First-principles data

- YTiO (space group P4/nmm, No. 129): OFR2 N(E) within ~0.2 eV of EF 0.912 states/eV per atom
- Ca₂MgSe₃ (space group P3̄m1, No. 164): MN12-SX computed band-gap energy 3.35 eV